Simulation summary

Within r2SCAN+U, the (001) surface of MnAlF5 [Cmcm] (ending in half a plane of Mn over 2 F) is found to have a tensile surface stress averaged over directions of 1.0 N/m.
Within DFT-r2SCAN, the Sc_Hf–Al_Hf center in monoclinic ordered Hf0.5Zr0.5O2 [Pc] (chemically ordered alloy) (remark: the host may rearrange around Al_Hf–Sc_Hf(0)) is found to have a metastable transition level above valence band (0/-1) of 0.81 eV.